Compound	Space group	Theory	Remark	Net moment [μB/atom]
Mn₄ZrSc	F4̄3m, No. 216	HSE06	-	2.2
Ni₂CoPt₆Zn₃	C2/m, No. 12	r2SCAN	doubtful	0.4